SrAg4In8 (C2/m), neutral In interstitial, 26-atom cell by PBEsol => density of states within about 0.4 eV of the Fermi level 0.346 states/eV per atom
Au2SrBa4O8 (I4/mmm, tetragonal), neutral Ba_i defect, supercell of 30 atoms by MS-B86bl (remark: doubtful: the run may have ended in a false, metastable or unconverged electronic or spin state) => net spin moment of the cell 0.079 μB, largest spin moment on one atom 0.017 μB
antiperovskite Sc3InN (Pm-3m) by optB88-vdW => density of states within about 0.4 eV of the Fermi level 0.482 states/eV per atom
Y6P3TeSe2 (P-1, triclinic), As_P defect (site 2 of 2), sublattice concentration 1/9 by HISS => density of states within about 0.4 eV of the Fermi level 0.271 states/eV per atom
Ga5Sc4Ca (P4/mmm, tetragonal) by r2SCAN => lattice constant a 3.403 Å, lattice constant c 16.94 Å, density 4.813 g/cm³, mean distance to the nearest neighbour 2.913 Å, shortest distance between two atoms 2.873 Å
AuHgS (C2/m) by PBEsol => volume 23.7 Å³ per atom
Ti2SiSb3 (P-4m2, tetragonal), Cd_Sb defect (9-fold site), sublattice concentration 1/12 by HSE06 (remark: doubtful: it includes the strain energy of another functional's geometry) => substitution energy 1.26 eV
In4AuIrSr2 (Amm2, orthorhombic), neutral Au_Ir defect, 32-atom simulation cell, with respect to the elemental phases by HSE06 (remark: doubtful: it includes the strain energy of another functional's geometry) => defect formation energy -0.41 eV
TaZr3Mg5 (Imm2, orthorhombic) by PET-OMAD-S (machine-learned potential) => shear modulus (Hill average) 26.58 GPa, Young's modulus (Hill average) 68.80 GPa, highest zone-centre vibration of the computed cell 236.4 cm⁻¹, energy of mixing from Mg5Zr4 and Mg5Ta4 in the I4/mmm structure 6.792 meV/atom, Poisson's ratio (Hill average) 0.294, longitudinal speed of sound in a polycrystal 4.301 km/s
LaBa2SbO6 (C2/m, monoclinic), N_O defect (4-fold site), sublattice concentration 1/24 by PBEsol => net spin moment of the cell 1 μB, largest spin moment on one atom 0.632 μB
In3AlSb4 (C2/m), (100) surface, 21.0 Å film by PBEsol => density of states within about 0.2 eV of the Fermi level 0.498 states/eV per atom
Ag3TeS3 (P2_1/m, monoclinic) by r2SCAN => lattice constant a 8.083 Å, lattice constant b 4.871 Å, lattice constant c 8.353 Å, density 5.583 g/cm³, mean distance to the nearest neighbour 2.503 Å, β of the conventional cell 98.09 °
Zr3Te2 (I4/mmm, tetragonal), neutral Vac_Te defect, zirconium-rich, 25 atoms/cell by r2SCAN+D3(BJ) => defect formation energy 1.49 eV
KC2N2I (C2/m) by DD-RSH-CAM => computed widest gap near the Fermi level 7.954 eV, computed gap between filled and empty levels 7.954 eV
Au7Pd5 (C2/m, monoclinic) by r2SCAN => shortest distance between two atoms 2.797 Å
MnSe (P63/mmc), (11-20) surface, 7.5 Å film by PBEsol (remark: not the ground state) => mean distance to the nearest neighbour 2.518 Å, distance between the film's outermost nuclei 6.005 Å, shortest distance between two atoms 2.493 Å
TaS2H (R3m, rhombohedral), freestanding sheet, thickness 1 layer by HSE12 => ionization potential 7.35 eV
(101)-oriented ZnRh5W4 surface (P4/mmm, tetragonal), 5.4 Å thick film by r2SCAN+SOC => density of states within about 0.2 eV of the Fermi level 0.893 states/eV per atom
Bi2In3SbS6 (Cm, monoclinic) by r2SCAN+rVV10 (remark: doubtful) => hole mass (harmonic mean over directions) 0.344 m_e
D019 InTi3 (P6_3/mmc, hexagonal) by rVV10 => density of states within about 0.4 eV of the Fermi level 1.233 states/eV per atom
Ca2Pt7CuP3 (I-4m2), neutral Cu interstitial, 26-atom cell, from the pure elements by LDA (remark: doubtful: it includes the strain energy of another functional's geometry) => defect formation energy 0.10 eV
PdTi2SiGe (Pmc2_1, orthorhombic) by r2SCAN+SOC => volume 15.2 Å³ per atom
ordered inverse spinel dizinc titanate, Mn_Zn defect (4-fold site), sublattice concentration 1/8 by PBEsol+DMFT => largest lasting moment of a d shell in the paramagnet 4.802 μB, largest instantaneous moment of a d shell 4.823 μB
A15 triniobium germanide, Pb_Ge defect, sublattice concentration 1/8 by r2SCAN => substitution energy 1.49 eV
FeSc2SrO6 (R-3, rhombohedral), neutral Vac_Sc defect, 30-atom simulation cell, with respect to the elemental phases by r2SCAN (remark: doubtful) => defect formation energy 7.07 eV
MoHf4Ge3 (I4/mcm, tetragonal) by PET-OMAD-S (machine-learned potential) => elastic constant C44 36.74 GPa, Poisson's ratio (Hill average) 0.317, longitudinal speed of sound in a polycrystal 4.293 km/s, transverse speed of sound in a polycrystal 2.224 km/s, elastic Debye temperature 285.6 K
LaNiGe3 (I4mm), (100) surface, 6.6 Å film by HISS => computed band gap 0.00 eV
(100)-oriented In3N2P surface (Imm2, orthorhombic), 3.7 Å thick film by r2SCAN => surface energy 0.80 J/m²
(010)-oriented ordered Mg0.5Cd0.5S surface (Pmc2_1, orthorhombic), 14.1 Å thick film by HSE06 => surface energy 0.41 J/m²
ordered Mg0.5Cd0.25Zn0.25O (P-4m2, tetragonal), neutral Zn_Cd defect, supercell of 32 atoms by TM => computed widest gap near the Fermi level 1.408 eV, computed gap between filled and empty levels 1.408 eV
Pt4La3 (R-3, rhombohedral), Lu_La defect, sublattice concentration 1/12 by PBEsol => substitution energy -0.10 eV
(11-20)-oriented CoRu2 surface (P-6m2, hexagonal), 6.6 Å thick film by HSEsol => net moment 1.29 μB per atom